First-principles data

gas-phase dissociation AlMe2(OCH2CF3)⁺ (rearranged) → AlMe(OCH2CF3)⁺ (rearranged) + CH3 / ωB97M-V//ωB97X-D3(BJ) (remark: not checked against measurements) / E_diss at 0 K: 0.72 eV
dissociation step *CHCC → *CHC + *C on the (111) facet of Mo / rev-vdW-DF2 (remark: not checked against measurements) / ΔrE for separately adsorbed species: -0.22 eV
C40 MoSi2, P substituting for Si / r2SCAN with HSE06 band edges (remark: a further charge may be stable; this method missed its lab check) / most positive thermodynamically stable charge state: 1 e / lowest thermodynamically stable charge state: 0.00 e
gas-phase reaction Si(OCH3)3(CH2CH2CH3) + Si(OH)(CH3)(OSiH3)2 → Si(CH3)(OSiH3)2(OSi(OCH3)2(CH2CH2CH3)) + CH3OH, second reactant: a molecular model of a silanol beside a methyl; surface modeled: a low-k organosilicate / transition-state theory with Eckart tunneling on ωB97M-V//ωB97X-D3(BJ) (remark: not checked against measurements) / log₁₀ of the second-order rate constant (cm³ molecule⁻¹ s⁻¹) in the infinite-pressure limit at 100 °C: -26.2 / log₁₀ of the second-order rate constant (cm³ molecule⁻¹ s⁻¹) in the infinite-pressure limit at 200 °C: -24.6 / log₁₀ of the second-order rate constant (cm³ molecule⁻¹ s⁻¹) in the infinite-pressure limit at 300 °C: -23.5 / log₁₀ of the second-order rate constant (cm³ molecule⁻¹ s⁻¹) in the infinite-pressure limit at 400 °C: -22.7
gaseous MoI3, name: molybdenum triiodide / ωB97X-D3(BJ) / r(Mo-I) (center to ligand): 2.549 Å / ∠I–Mo–I: 120 degrees
wurtzite GaN in P63mc, Sr on Ga's site, charge -1, no free-carrier scattering, averaged over directions / HSE06 (partly with r2SCAN force constants) + T-matrix and Boltzmann transport (remark: the same calculation in r2SCAN missed its lab check on dopants that give free carriers; the defect's scattering is probably a little low; from a small supercell, whose images affect the defect strongly) / lattice thermal conductivity at room temperature for a defect concentration of 1 × 10¹⁷ cm⁻³: 238 W/(m·K) / lattice thermal conductivity (LTC) with 1 × 10^18 defects/cm^3 at room temperature: 230 W/(m·K) / κ_lat(300 K) at a defect concentration of 1×10¹⁹ cm⁻³: 190 W/(m·K) / κL at room temperature with 1 × 10²⁰ defects/cm³: 101 W/(m·K) / phonon thermal conductivity at room temperature and a defect density of 1 × 10²¹ cm⁻³: 32.8 W/(m·K)
amorphous 1:3:2 indium-gallium-zinc oxide, Ga atom (neighbours O at 1.84, 1.86 and 1.91 Å; H at 1.60 Å; nearest metal Ga at 2.84 Å; 1.6 Å from the defect) at an O vacancy holding one H (charge +1; as H on metal; the missing O was bonded to 1 In and 3 Ga; nearest metals Ga at 1.6 Å, Ga at 2.3 Å, In at 2.4 Å, Ga at 2.5 Å and Ga at 3.1 Å) / HSE06 ΔSCF on r2SCAN geometries (remark: not checked against measurements; a learned potential made the glass; without the cell's charged background, about 0.2 eV higher per unit of positive charge) / Ga 2p XPS binding energy shift vs. the mean over Ga atoms in the defect-free film: 0.13 eV
MeOH adsorbed on amorphous Si2N2O with 1.7 NH2, 3.4 OH and 3.4 NH per nm², 0.85 intact molecules per nm² / r2SCAN+rVV10 (remark: not checked against measurements; one small patch, and a learned potential made the glass; the surface is metastable, as it has a lower form) / E_ads (negative for stable adsorption): -0.96 eV
the gas-phase dissociation CuH(acac) → Cu(acac) + H, acac: acetylacetonato / PBE0-D3(BJ)//ωB97X-D3(BJ) (remark: not checked against measurements; the double hybrid and the other functionals disagree) / BDE at 0 K: 1.94 eV
amorphous InGaZnO4 (cooled at 270 K/ps), In atom (bonded to 5 O at 2.02 to 2.23 Å), defect-free, quenched sample 6 / r2SCAN (remark: such values missed their lab check, which had only other elements; a learned potential made the glass) / ¹¹⁵In quadrupolar coupling constant C_Q: -283 MHz / electric-field-gradient (EFG) asymmetry η: 0.44
amorphous In-Ga-Zn oxide (In:Ga:Zn = 1:2:1), Zn atom (bonded to 4 O; 3.87 Å from the defect) at interstitial H (charge +1; as a hydroxyl; nearest metals Zn at 2.4 Å, In at 2.6 Å, In at 2.6 Å, Ga at 2.9 Å and Ga at 3.0 Å) / HSE06 on r2SCAN geometries (remark: such values missed their lab check; a learned potential made the glass) / C_Q(⁶⁷Zn): 27.9 MHz
amorphous 2:3:1 indium-gallium-zinc oxide, metal with a share of the trapped electrons at an O vacancy holding one H (charge -1; with two electrons trapped on metals) / r2SCAN ΔSCF (remark: not checked against measurements; a learned potential made the glass; most sites may ionize in a larger cell; some sites include a lasting rearrangement of the glass; most sites are probably less stable than at charge +1) / 1σ scatter in ΔEB(In 3d) over 5 sites where the atom is In: 0.36 eV
aqueous-phase deprotonation step [NbO(C2H4NO2)(OH)2(H2O)] → [NbO(C2H4NO2)(OH)3]⁻ + H⁺, ligand, in any protonation state: glycinate / ωB97M-V/SMD//B3LYP-D4 with no outer waters and a literature proton hydration energy (remark: this method missed its lab check; the method's mean absolute error on like measurements is 4.1 log units) / pK_a at 25 °C: 7.0 / standard Gibbs free energy change for the reaction at 25 °C: 39.8 kJ/mol
HCO adsorbed on Ir(111) / optB88-vdW//rev-vdW-DF2 (remark: the same calculation in rev-vdW-DF2 missed its lab check) / E_f [CH4(g)/H2O(g)/H2(g) reference]: 1.09 eV
amorphous 2:2:1 indium-gallium-zinc oxide, O atom (bonded to 2 In and 1 Ga; 3.93 Å from the defect) at interstitial H (charge +1; as a hydroxyl; nearest metals Ga at 2.3 Å, Ga at 2.4 Å, Ga at 2.6 Å, Zn at 2.7 Å and In at 2.7 Å) / LAK on r2SCAN geometries (remark: such values missed their lab check; a learned potential made the glass) / NQCC C_Q for ¹⁷O: 5.18 MHz
organosilicate glass (SiCOH) with one methyl group to three Si (modelled as Si30C10O55H30), reaction Si-CH3 + H2 → Si-H + CH4 of one molecule with one Si-CH3 bond, at one 1.83 Å bond picked as typical, with the attacked Si bonded to 3 O and 1 C, and the leaving C to 3 H and 1 Si at angles of 109°, 111° and 113° to the bond / rev-vdW-DF2 on r2SCAN+rVV10 geometries (remark: not checked against measurements; the glass is a bond-switching model) / relative energy ΔE of the reactant complex (free gas + empty glass = 0): -0.05 eV
the aqueous conversion of [Bi(C5H7O2)(H2O)6]²⁺ (square antiprismatic, singlet, ligand bound by 2 carbonyl O) to [Bi(C5H7O2)(H2O)3]²⁺ (square pyramidal, singlet, ligand bound by 2 carbonyl O), balanced by liquid water; ligand, in any protonation state: acetylacetonate / PBE0-D3(BJ)/SMD//B3LYP-D4 with no outer waters (remark: not checked against measurements) / standard Gibbs energy difference (products − reactants) at 25 °C: -3.2 kJ/mol
amorphous SiO2 with 4.1×10¹⁴ OH/cm², reaction [C4H12NSi]* + Ru(chd)(CO)3 → [C4H12NSi]Ru(chd)(CO)2* + CO (Ru(chd)(CO)3 = tricarbonyl(1,3-cyclohexadiene)ruthenium) at a full inhibitor layer of bis(dimethylamino)dimethylsilane (bound by SiMe2(NMe2)2 + H* → SiC4H12N* + C2H7N; 2.1 per nm²), less one molecule per cell,, 1.45 nm² surface unit cell, gas-phase pressure of 10 Pa / transition-state theory on ωB97M-V//r2SCAN+rVV10 (remark: not checked against measurements; an unconfirmed saddle; one patch of a glass that a learned potential made; the reference layer relaxed to a lower form; the slab has a lower form; with estimated vibrations) / log10 of the forward rate constant from the adsorbed state (s⁻¹) at 250 °C: -3.5
aqueous cleavage of the Ge-Si bond of GeH-Si at a corner of a ten-atom cage cut from silicon and capped with H, as on a (111) face, with Si elsewhere (a cluster model of SiGe) by OH⁻, adduct-free direct pathway, 1 M etchant, 3 added explicit waters / ωB97M-V/C-PCM//B3LYP-D4 (remark: this method missed its lab check; no saddle was found, so a constrained structure stands in for it) / G_rel(TS1) for Ge-O formation, Ge-Si scission and H transfer (T = 25 °C, separated reactants = 0): 114.2 kJ/mol
bare Ru(0001), 1,3-diisopropylimidazol-2-ylidene adsorbed, 1.01 nm² cell / RPBE//r2SCAN+rVV10 (remark: not checked against measurements; crowded by its periodic images) / molecular adsorption energy, E(surface + molecule) − E(surface) − E(molecule): -0.07 eV
the reaction CHNH* → CH* + NH* on Rh(111) / non-spin-polarized r2SCAN+rVV10//rev-vdW-DF2 (remark: the same calculation in rev-vdW-DF2 missed its lab check; these minima needn't be the lowest) / intrinsic forward barrier from the minimum immediately before the transition state: 0.983 eV / intrinsic reverse barrier from the local minimum adjoining the transition state on the product side: 0.410 eV
MgO, H–Na defect pair (H_i–Na_Mg), charge-state-specific ground-state geometry / HSE06 (remark: not checked against measurements) / formation energy relative to the unstrained crystal at -1.5% hydrostatic volume strain, defect charge 0: 128 meV / formation energy relative to the unstrained crystal at +1.5% hydrostatic volume strain, defect charge 0: -128 meV / formation energy relative to the unstrained crystal at -2% biaxial strain in the (001) plane, most stable orientation, defect charge 0: 220 meV / formation energy relative to the unstrained crystal at +2% biaxial strain in the (001) plane, most stable orientation, defect charge 0: -252 meV / E_form(ε = -1%) − E_form(ε = 0), uniaxial σ ∥ [110], q = 0, lowest-energy orientation: 32 meV / E_form(ε = +1%) − E_form(ε = 0), uniaxial σ ∥ [110], q = 0, lowest-energy orientation: -79 meV
fourth transition state in the aqueous cleavage of the Si-N bond of Si(NH2)3-NHSiH3 (a cluster model of silicon nitride) by water (helped by H2SO4), 3 further explicit waters, etchant at 1 mol/L, its parts already together, associative path; at this point: Si-O forms / B3LYP-D4/C-PCM / Si–N distance to the leaving group: 1.709 Å / imag. freq. (abs. value): 83 cm⁻¹ / incipient Si–O bond length: 2.892 Å / angle between the forming bond and the leaving-group bond: 169 degrees
silicon (001) (clean, 2x1 reconstruction), band of the Sb-H stretch of SbH2 bonded to Si (the lower in wavenumber of 2 such; one mode per cell) at the reacting site after the step SbH3(g) → SbH2* + H* (at the two atoms of one dimer (bare Si and bare Si)), 2.4 nm² per periodic cell / PBEsol (remark: the product may have lower forms) / harmonic vibrational frequency: 1746 cm⁻¹